First-principles data

Q: What does TM give for RhPt6Ag3 (space group P3m1) (remark: doubtful: it includes the strain energy of another functional's geometry)?
A: The heat of formation is 0.03 eV per atom.